Calculated properties

Calculations on CH₃NCH₂ on the Al/Sc-terminated (111) surface of Al₃Sc with rev-vdW-DF2 yield a shortest C-Al distance (adsorbate C, surface Al) of 2.13 Å, a shortest C-Sc distance (adsorbate C, surface Sc) of 2.39 Å, a shortest N-Al distance (adsorbate N, surface Al) of 1.94 Å, a shortest N-Sc distance (adsorbate N, surface Sc) of 2.21 Å, a longest C–H bond in the adsorbed species of 1.12 Å and a longest C–N bond in the adsorbed species of 1.47 Å. Calculations on C2H5 adsorbed on Al-terminated θ-CuAl2(001) with rev-vdW-DF2 yield a shortest C-Al distance (adsorbate C, surface Al) of 2.02 Å, a longest C–H bond in the adsorbed species of 1.11 Å and a C–C bond length in the adsorbate of 1.53 Å.